First-principles data

HSE06 + spin-orbit coupling gives holes in BaLa2ZnO5 [I4/mcm] a maximum PF/τ at 300 K of 8.4 ×10¹⁰ W/(m K² s), a maximum PF/τ at 600 K of 23 ×10¹⁰ W/(m K² s) and a maximum PF/τ at 900 K of 32 ×10¹⁰ W/(m K² s).

r²SCAN + spin-orbit coupling gives mobile holes (h⁺) in SeTeZn₂ [Cm, no. 8] a (S²σ/τ)_max at T = 300 K subject to abs(S) ≥ 100 μV/K of 4.6 ×10¹⁰ W/(m K² s).

HSE06 + spin-orbit coupling predicts that holes in SrAg2MgF6 [P21/c] (remark: The holes are so heavy that they may hop rather than move in bands, which the calculation assumes) has a maximum PF/τ at 300 K of 7.5 ×10¹⁰ W/(m K² s), a maximum PF/τ at 600 K of 6.6 ×10¹⁰ W/(m K² s) and a maximum PF/τ at 900 K of 5.4 ×10¹⁰ W/(m K² s).

r²SCAN + spin-orbit coupling predicts that CB electrons in O₃PdSe [P2₁/m, no. 11] (remark: The undoped crystal's own electrons and holes change the coefficient by 10 μV/K or more up to 10¹⁸ per cm³ at 900 K, and the second set's often at heavier doping and lower temperature too. Those values hang on the gap, and on giving electrons and holes the same relaxation time. r2SCAN usually makes a gap too narrow. HSE06 gives these bands a gap of 2.80 eV) has a maximum PF/τ at 300 K of 14 ×10¹⁰ W/(m K² s), a maximum PF/τ at 600 K of 32 ×10¹⁰ W/(m K² s) and a maximum PF/τ at 900 K of 42 ×10¹⁰ W/(m K² s).